First-principles data

orthorhombic KLiTa$_{2}$O$_{6}$ in Cmmm; DFT (PBE); mean atomic volume: 12.7 Å³ per atom
InHgO in P4/mmm; WC; D(E) averaged from about 0.2 eV below to about 0.2 eV above E$_{F}$: 0.394 states/eV per atom
cubic MgPt$_{2}$ in Fd$\bar{3}$m; DFT (PBEsol); calculated bandgap energy: 0.00 eV
cubic Rb$_{3}$Bi, -0.75% [111] uniaxial strain; DFT (LDA) (remark: doubtful: the gap is so narrow that the bands may be crossed or inverted); calculated smallest direct gap: 0.333 eV
rhombohedral LiCd$_{5}$O$_{3}$F$_{5}$ in R3m, biaxial ε$_{∥}$ = -0.5%, (0001) plane; DFT (PBEsol); electron effective mass: 0.25 mₑ
hcp Ir in P6$_{3}$/mmc; MEAM (force field); energy relative to the face-centred cubic (fcc) structure: 39.87 meV/atom
TaNbC2 in P4/mmm, +2% biaxial strain in the (110) plane; PET-OMat-S (machine-learned potential); E$_{strained}$ − E$_{unstrained}$: 17.98 meV/atom; mean in-plane stress (negative in compression): 12.22 GPa
cubic LaPbAlNbO$_{6}$ in F$\bar{4}$3m; DFT (LDA); D(E) averaged from about 0.2 eV below to about 0.2 eV above E$_{F}$: 0.500 states/eV per atom
rhombohedral Cd$_{2}$Zn$_{3}$S$_{3}$Se$_{2}$ in R3m, biaxial ε$_{∥}$ = -1.6%, (0001) plane; SevenNet-0 (machine-learned potential); mean atomic volume: 23.5 Å³ per atom
tetragonal ZrCd$_{2}$ in I4/mmm, biaxial ε$_{∥}$ = -1.5%, (001) plane; DFT (PBE) (remark: doubtful); E$_{strained}$ − E$_{unstrained}$: 2.819 meV/atom
monoclinic GaAl$_{3}$As$_{4}$ in Cm; HSE06@PBE; calculated bandgap energy: 2.07 eV [observed: Ga0.25Al0.75As (alloy, F-43m): band gap = 2.0 eV (300 K, indirect, Schottky barrier photoresponse)]
H$_{2}$FeO$_{2}$, 2D sheet, in-plane ε$_{xx}$ = ε$_{yy}$ = -1%; DFT (PBEsol) (remark: without LO-TO splitting); highest Γ-point phonon frequency: 3655 1/cm
LiLaCdSb2 in Pmmm; DFT (r2SCAN); calculated bandgap energy: 0.00 eV
monoclinic HfMo$_{2}$TiO$_{8}$ in P2/m, +0.5% [001] uniaxial strain; DFT (r2SCAN); D(E) averaged from about 0.4 eV below to about 0.4 eV above E$_{F}$: 0.303 states/eV per atom; spin polarization near E$_{F}$: 99.37 %; largest local spin magnetic moment μ$_{spin}$: 1.050 μB; E$_{strained}$ − E$_{unstrained}$: 0.125 meV/atom; uniaxial stress (+ tensile, − compressive): 0.706 GPa
monoclinic CdV$_{2}$O$_{6}$ in C2/m, constrained to the ZnV$_{2}$O$_{6}$ lattice; LAK; calculated bandgap energy: 2.90 eV
GeSb$_{2}$Se$_{2}$Te$_{2}$, 2D sheet, uniaxial strain of +2% in the sheet plane, transverse to the shortest primitive vector; rVV10; average nearest-neighbor distance: 2.904 Å; vertical distance between the top and bottom atoms: 10.95 Å; shortest Te nearest-neighbour distance: 3.017 Å; longest Te–X distance (X = first-shell neighbor): 3.220 Å; in-plane transverse strain: -0.579 %
monoclinic NbAs$_{2}$ in C2/m, initial space group C2/m; PET-MAD-S 1.6 (machine-learned potential); K$_{0}$: 111 GPa
tetragonal SrPbHf$_{2}$O$_{6}$ in I$\bar{4}$2m; vdW-DF2 (remark: doubtful: it includes the strain energy of another functional's geometry); formation energy from the elements: -3.30 eV atom⁻¹
HfN in Fm-3m, on the lattice of TiN; DFT (PBEsol) (remark: without LO-TO splitting); highest Γ-point phonon frequency: 717 1/cm
rock-salt CdS in Fm-3m; DFT (LDA); K$_{0}$: 93 GPa [observed: CdS (P63mc): bulk modulus = 64.3 GPa]
monoclinic SnSi$_{3}$O$_{8}$ in C2, biaxial ε$_{∥}$ = +1%, (001) plane; DFT (PBE); mean atomic volume: 16.7 Å³ per atom
hexagonal NbMoS$_{4}$ in P$\bar{6}$m2, biaxial ε$_{∥}$ = +1%, (0001) plane; PBE+D3(BJ); mean atomic volume: 18.3 Å³ per atom
ZrCoBi in F-43m, -1.5% uniaxial strain along [110]; B3LYP; calculated smallest direct gap: 2.799 eV
rhombohedral Mn$_{2}$Ni$_{4}$HgGe in R$\bar{3}$m; DFT (LDA); mean atomic volume: 12.0 Å³ per atom